Q: What does SG4 give for an isolated sheet of ScOCl (Pmmn, no. 59) (3 layers)?
A: The electron band mass is 1.19 m0.

Task: estimate the SCAN+rVV10 result for Mg_Zr in scheelite-type ZrSiO4 (1 in 8) (remark: doubtful: it includes the strain energy of another functional's geometry).
Answer: energy of substitution 8.18 eV